According to PBEsol, Sc-doped wurtzite GaN (41.7% of cations replaced), dopants in full columns along [0001] (stress-free, Ga28Sc20N48 cell, single domain) (remark: the same calculation in r2SCAN+rVV10 missed its lab check) has a piezoelectric coefficient d$_{33}$ of 17.3 pm/V, a piezoelectric coefficient d$_{31}$ of -6.6 pm/V, a piezoelectric coefficient d$_{15}$ of -3.3 pm/V and an effective d33,f of a film clamped by its substrate, along c of 9.47 pm/V.